Calculated properties

Formula & Space group & Functional & Electronic band gap at the PBE0 level [eV] \\
\hline
ZrGeO$_4$ & I4$_1$/a & PBE0 & 6.51 \\
ZrGe$_2$O$_6$ & Pbcn & PBE0 & 5.56 \\